First-principles data

α-cristobalite SiO2(101) with 4.9 single silanols per nm², reaction O-SiH3* + H2Se → O-SiH2(SeH)* + H2 (co-reactant's ligand exchange; following O-H* + SiH3(NiPr2) → O-SiH3* + HNiPr2; the grafted Si is bonded to one O of the surface), 1.63 nm² cell
functional: r2SCAN+rVV10
d_Si–Se (newly formed bond, final state): 2.28 Å